DFT results

Formula & System & Functional & Remark & Result \\
\hline
amorphous Zr$_{33.33}$O$_{66.67}$ (at.%) & H dopant on an O site & HSE & this method failed its lab check; a learned potential made the glass; the carrier often lies away from the defect & CTL standard deviation across sites, (+1/-1), relative to E$_{VBM}$ 0.16 eV \\
amorphous N$_{57.14}$Si$_{42.86}$ & B dopant on a Si site & HSE & this method failed its lab check in oxides; a learned potential made the glass; the carrier often lies away from the defect & CTL standard deviation across sites, (0/-1), relative to E$_{VBM}$ 0.25 eV \\